Computed values

crystal & space group & system & theory & remark & highest-frequency Γ mode without LO–TO splitting [cm⁻¹] \\
\hline
LaFeF6 & Fm-3m & (110)-plane biaxial strain: +1.6% & PET-OMat-S (machine-learned potential) & without LO-TO splitting & 575 \\